Crystal, Space group, System, Method, Remark, Result
hexagonal YRu3Ga2, P6/mmm, -, DFT-r2SCAN, -, highest magnetic moment on any atom 0.89 μ_B; net magnetization 0.28 T; magnitude of the spin polarisation of the Fermi-level density of states 11 %; energy advantage of parallel spin alignment over the best alternative arrangement 14 meV per magnetic atom
tetragonal CeCoPa2O8, P42/nnm, -, r2SCAN+U, -, G 69 GPa; Young's modulus (Y) 184 GPa
trigonal CsFeMo2O8, P-3m1, -, DFT-r2SCAN, -, heat of formation -2.09 eV/atom
monoclinic Li2ScInBr6, P21, -, DFT-HSE06, -, calculated smallest direct gap 3.07 eV
cubic Co2NbGe, Fm-3m, -, DFT-r2SCAN, -, magnetic moment 0.74 Bohr magnetons per atom
Na2S2O7, C2, -, DFT-PBEsol, -, magnetic moment 0.00 Bohr magnetons per atom
Cr2PtZn, P4/mmm, -, DFT-PBE, -, highest magnetic moment on any atom 2.78 μ_B; net magnetization 0.00 T; magnitude of the spin polarisation of the Fermi-level density of states 0.0 %; energy advantage of parallel spin alignment over the best alternative arrangement -449 meV per magnetic atom
orthorhombic EuMg2Pd, Cmcm, -, DFT-PBE, -, bulk elastic modulus 43 GPa
ScWB4, Immm, -, DFT-r2SCAN, -, G 231 GPa; Young's modulus (Y) 539 GPa
Rb3Mg2HgBi3, Cmme, -, r2SCAN+rVV10, -, heat of formation -0.50 eV/atom
Fe2AlB2 MAB phase, -, transition: Curie, PBE linear response, -, Weiss temperature from linear-response exchange parameters 703 K; width of the magnon spectrum calculated by linear response 716 meV
rhombohedral Na2RuTeO6, R3, -, DFT-r2SCAN, the magnetic order is undecided, magnetic moment 0.20 Bohr magnetons per atom
rhombohedral Ta6Co7, R-3m, -, DFT-PBE, -, heat of formation -0.26 eV/atom
tetragonal BaPbF4, P4/mmm, -, DFT-r2SCAN, -, density 6.29 g/cm3; energy relative to competing phases 7 meV per atom; cohesion energy 4.76 eV/atom
NaAlS2, R-3m, -, DFT-HSE06, -, calculated smallest direct gap 4.12 eV
trigonal Na2ReCl6, P-31m, -, r2SCAN+rVV10, -, heat of formation -1.48 eV/atom